formula	symmetry	system	functional	remark	result
third transition state of H₂PO₄⁻ attack on the silicon nitride model cluster Si(OH)₃-N(SiH₃)₂ in aqueous solution (Si–N cleavage pathway)	-	3 further explicit waters, etchant at 1 mol/L, associative path; at this point: Si-N breaks	ωB97M-V/SMD//B3LYP-D4	-	Wiberg bond index (WBI) for the Si-N bond to the departing group 0.20; IAO partial charge of the central Si 1.88 e; intrinsic atomic orbital (IAO) charge of the departing nitrogen -1.14 e
C	Fd-3m	interstitial Pt, in the growth that favours it most, with chemical potentials relative to the elements of 0 eV for Pt	r²SCAN with HSE06 band edges	a lower state may be missing; not converged with the cell's size; not checked against measurements	charge-state +1 formation energy (EF at the VB maximum) 21.18 eV; charge-state 0 formation energy (EF at the VB maximum) 23.20 eV; charge-state -1 formation energy (EF at the VB maximum) 26.51 eV; charge-state -2 formation energy (EF at the VB maximum) 31.60 eV; E_form (EF at midgap) 23.20 eV
heavily B-doped Si₃Ge (P-4m2) with 1.56% substitution on the Ge sublattice (1.9×10²⁰ cm⁻³)	-	neutral dopants arranged periodically in an ordered alloy, fixed undoped r2SCAN cell, without spin-orbit interaction	DFT-r2SCAN	not checked against measurements	free-hole-to-acceptor ratio p/NA 1
cubic Y₂O₃	Ia-3, no. 206	oxygen-hydrogen pair (Oᵢ–Hᵢ), charge -1, atom: O with 4 Y at 2.18 to 2.31 Å and 1 O at 2.65 Å, 2.7 Å from the defect	PBEsol ΔSCF on r²SCAN geometries	such values missed their lab check	O 1s core-level shift (CLS) referenced to the ideal bulk crystal -0.43 eV
o-HfO₂(100) on a-SiO₂	-	Si atom (bonded to 4 O at 1.59 to 1.64 Å; bonded to the added O; 0.5 Å into the amorphous SiO2 from the interface) at interstitial O (charge -2; 0.6 Å into the amorphous SiO2 from the interface) in a stack	HSE06 ΔSCF	atoms' shifts narrowly missed their lab check; one small model of the interface; the frozen core made Si's shifts 12% too large in test molecules	ΔBE(Si 2p) vs. the interior mean of defect-free amorphous SiO₂ -1.78 eV
the aqueous cleavage of the Si-O bond of Si(OSiH3)2(CH3)-OSiH3 (a cluster model of a low-k organosilicate) by F⁻	-	3 further explicit waters, etchant at 1 mol/L, associative path	r²SCAN-D4/SMD//B3LYP-D4	this method missed its lab check	activation free energy at 25 °C (largest rise from the reactants or any earlier minimum) 74.7 kJ mol⁻¹; log10 k (Eyring, per bond, k in s⁻¹, 25 °C, 1 M etchant) -0.3
vitreous Zn₂SiO₄	-	reaction Si-O + H2O → Si-OH + H-O of one molecule with one Si-O bond, one representative site: d(Si–O) = 1.66 Å, attacked Si neighbors 4 O, leaving O neighbors 2 Si + 1 Zn, ∠Si–O–X = 120°, 121° from this bond	transition-state theory on r²SCAN+rVV10	not checked against measurements; a learned potential made the glass; other bonds change too; the search is unsure in glasses with a metal; the highest of 2 saddles; rough, as the saddle's unstable mode wasn't resolved; includes a lasting rearrangement of the glass; no tunnelling or back reaction	lg r at 400 °C (reaction frequency r per bond in s⁻¹, gas uptake equilibrated at 1 bar) -7.1; lg r at 900 °C (reaction frequency r per bond in s⁻¹, gas uptake equilibrated at 1 bar) -2.2
non-crystalline In-Zn oxide of metal composition In:Zn = 5:1	-	O atom (bonded to 3 In and 1 Zn; 3.64 Å from the defect) at an O vacancy holding one H (charge -1; as H on metal; the missing O was bonded to 3 In; nearest metals In at 1.9 Å, In at 2.0 Å, In at 2.4 Å, In at 2.7 Å and Zn at 4.0 Å)	LAK on r²SCAN geometries	such values missed their lab check; a learned potential made the glass; the structure isn't a minimum in HSE06; it may ionize in a larger cell; metals trap two of the electrons, and in HSE06 such forms are almost never as stable as charge +1	¹⁷O quadrupole coupling C_Q (eQV_zz/h) -2.65 MHz